Task: estimate the r2SCAN result for hydrogen interstitial defect in a-In-Sn-O, In/Sn = 5/1 (defect charge +1, hydroxyl bridging Sn and In via its O, with bonds of 2.08 and 2.33 Å respectively, H to next O 2.0 Å) (remark: a learned potential made the glass; this method's wavenumbers just missed their lab check).
Answer: harmonic O-H stretch wavenumber 3395 cm-1, O-H bond length 0.984 Å and Bader charge of H 0.61 e

Q: What does r2SCAN give for hydrogen interstitial in a-SnO2 (q = -1, hydroxyl site: O coordinated by Sn (2.08 Å), Sn (2.12 Å), next O 1.58 Å away from H) (remark: a learned potential made the glass; this method's wavenumbers just missed their lab check)?
A: The harmonic O-H stretch wavenumber is 2739 cm-1, the O-H bond length is 1.015 Å and the Bader charge of H is 0.67 e.

Q: What does r2SCAN give for interstitial hydrogen in amorphous indium gallium magnesium oxide (In:Ga:Mg = 1:1:1) (charge +1, as a hydroxyl whose O is bonded to Mg at 2.18 Å, Mg at 2.25 Å, In at 2.26 Å, In at 2.45 Å, with the next O 1.72 Å from H) (remark: a learned potential made the glass; this method's wavenumbers just missed their lab check)?
A: The harmonic O-H stretch wavenumber is 3306 cm-1, the O-H bond length is 0.987 Å and the Bader charge of H is 0.60 e.

Q: What does r2SCAN give for interstitial hydrogen in amorphous indium silicon zinc oxide (In:Si:Zn = 3:1:2) (charge +1, H bonded to an O whose neighbours are Zn at 2.05 Å, In at 2.21 Å, In at 2.65 Å, next O at 1.72 Å from the H) (remark: a learned potential made the glass; this method's wavenumbers just missed their lab check)?
A: The harmonic O-H stretch wavenumber is 3274 cm-1, the O-H bond length is 0.986 Å and the Bader charge of H is 0.60 e.